gaseous MoO2Cl2(thf), thf: tetrahydrofuran / PBE0-D3(BJ) / shortest Mo-O distance (centre to ligand) 1.664 Å / longest Mo-O distance (centre to ligand) 2.408 Å / Mo-Cl distance (centre to ligand) 2.284 Å / intrinsic atomic orbital charge on the central Mo 1.58 e / Bader charge on the central Mo 2.53 e
a 6-atom Re cluster on bare α-Al2O3(0001), unreacted with the surface / HSE06+D3(BJ)//r²SCAN+rVV10 (remark: the same calculation in r2SCAN+rVV10 missed its lab check; the flat form isn't level) / energy of the heaped or upright form less the flat-lying form 0.89 eV
AlH2Br adsorbed on Al-terminated Al3Ta(110) / detailed balance with unit sticking on r²SCAN+rVV10//rev-vdW-DF2 (remark: the same calculation in rev-vdW-DF2 missed its lab check on binding energies) / log10 of the desorption rate constant in s⁻¹ (200 °C) -7.9 / log10 of the desorption rate constant in s⁻¹ (300 °C) -3.5 / log10 of the desorption rate constant in s⁻¹ (400 °C) -0.4
a-InGaO (In:Ga = 1:1), O atom (neighbours Ga at 1.87 Å (which has 5 O), Ga at 1.89 Å (5 O), In at 2.07 Å (5 O); 3.64 Å from the defect) at an O vacancy (charge +2; the missing O was bonded to 3 In; nearest metals In at 1.9 Å, In at 2.3 Å, In at 2.4 Å, In at 3.1 Å and Ga at 3.2 Å) / LAK with a full core hole on r²SCAN geometries (remark: such values missed their lab check; a learned potential made the glass) / shift of the onset of the O K-edge absorption (relative to the same atom without the defect) -0.84 eV / shift of the centroid of the O K-edge absorption (relative to the same atom without the defect) 0.34 eV
Σ37 (750)[001] symmetric tilt grain boundary in bcc Mo / r²SCAN + Landauer transport (remark: this method missed its lab check) / specific resistance 0.640 fΩ m² / mean electron reflection probability 43.1 % / Landauer conductance per area 0.6735 ×10¹⁵ S/m²
amorphous InGaZnO4, H atom (neighbours Zn at 1.59 Å (which has 3 O), In at 1.93 Å (5 O); nearest O at 2.67 and 2.70 Å) at interstitial H (charge -1; as H on metal; nearest metals Zn at 1.6 Å, In at 1.9 Å, Zn at 2.6 Å, Ga at 3.0 Å and In at 3.3 Å) / HSE06 on r²SCAN geometries (remark: such values missed their lab check, which had only other elements; a learned potential made the glass; usually not the lowest form at this charge) / quadrupole coupling C_Q of ²H 0.079 MHz / field-gradient asymmetry η 0.18
fully strained (unrelaxed in-plane) epitaxial Co layer on Ag(110) / RPBE (remark: the same calculation in r2SCAN+rVV10 missed its lab check on wetting) / energy per atom to add monolayer 1 from the unstrained bulk metal (negative if it wets) 1.62 eV / change in surface energy from the first monolayer, against the bulk metal 2.07 J/m² / binding energy per atom of the first monolayer against free atoms (positive if bound) 2.73 eV / energy per atom to bury the first monolayer under the substrate's top layer -0.21 eV
Te-doped Si3Ge (P-4m2, 1.5×10²¹ cm⁻³, 12.5% of Ge sites substituted), chemically ordered alloy, periodic neutral impurities, r2SCAN lattice of the undoped host, spin-orbit coupling neglected / TASK on r²SCAN geometries (remark: the same calculation in HSE06 missed its lab check; the Fermi level is uncertain; the sampled k-points may miss some valleys) / Fermi level above the valence band edge 1.299 eV
fluorinated β-Ga2O3(010), with 11.6 F per nm², ligand transfer F* + SiCl4 → Cl* + SiFCl3, which hands Cl to a top Ga atom (originally bonded to 3 F and 2 O; already with 2 Cl in place of as many F), 1.37 nm² cell / ωB97M-V//r²SCAN+rVV10 (remark: r2SCAN+rVV10 missed its lab check on barriers; other bonds change too; the surface is metastable, as it has a lower form) / reverse barrier (from the adsorbed products) 2.35 eV
gaseous HfCl(NH3), name: amminechlorohafnium / ωB97M-V//ωB97X-D3(BJ) (remark: spin-contaminated) / change in the cation's energy on relaxing from the neutral's geometry -0.10 eV
amorphous MgSiO3, reaction Mg-O + HF → Mg-F + H-O of one molecule with one Mg-O bond, at one 3.05 Å bond picked as typical, with the attacked Mg bonded to 5 O, and the leaving O to 2 Si at angles of 77° and 149° to the bond / PBE0-D3(BJ) on r²SCAN+rVV10 geometries (remark: not checked against measurements; a learned potential made the glass; other bonds change too; the search is unsure in glasses with a metal; counted from a lower form of the glass) / energy of the molecule beside the bond before it reacts (relative to the free gas and the empty glass) -0.53 eV
amorphous Y2O3 on amorphous SiO2, O atom (bonded to 4 Y at 2.21 to 2.25 Å; 1.3 Å into the amorphous Y2O3 from the interface) in a stack / HSE06 ΔSCF (remark: atoms' shifts narrowly missed their lab check; one small model of the interface) / core-level O 1s binding-energy shift (relative to the mean line inside the amorphous Y2O3) 0.41 eV
adsorbed SiH4 on Cu(111) / rev-vdW-DF2 / zero-point energy change on adsorption -0.01 eV / net Bader charge on the adsorbate -0.05 e / work function change on adsorption (one adsorbate per 0.9 nm²) -0.30 eV / highest harmonic wavenumber of the adsorbate 2144 cm-1
the aqueous cleavage of the Hf-O bond of Hf(OH)2F-OHf(OH)3 (a cluster model of HfO2) by HCl, 3 further explicit waters, etchant at 1 mol/L, its parts already together, a path on which the metal first binds the new group / PBE0-D3(BJ)/SMD//B3LYP-D4 (remark: this method missed its lab check; the metal has fewer neighbors than in many solids, so may react far more easily than its film; the metal may hold too few waters; ωB97M-V's barriers on metals are below measured ones; forms with a further bridge, which can be much lower, were left out) / Gibbs energy barrier at 25 °C (largest rise from the reactants or any minimum reached first) 49.9 kJ/mol / log10 of the Eyring rate per bond in s⁻¹ (25 °C, 1 mol/L of preassociated etchant) 4.0
gaseous V(OiPr)2⁻, triplet, anion of: diisopropoxovanadium / ωB97X-D3(BJ) / Hirshfeld charge on the V atom -0.18 e / Hirshfeld charge on each isopropoxo ligand -0.41 e / Hirshfeld spin population on the V atom 2.09 / Hirshfeld spin population on each isopropoxo ligand -0.04
gaseous WCl5(SH)⁻, doublet, anion of: pentachloro(sulfanyl)tungsten / ωB97X-D3(BJ) / shortest W-Cl distance (center to ligand) 2.320 Å / longest W-Cl distance (center to ligand) 2.386 Å / W-S distance 2.334 Å / smallest Cl-W-Cl angle 86 degrees / largest Cl-W-Cl angle 176 degrees / smallest Cl-W-S angle 86 degrees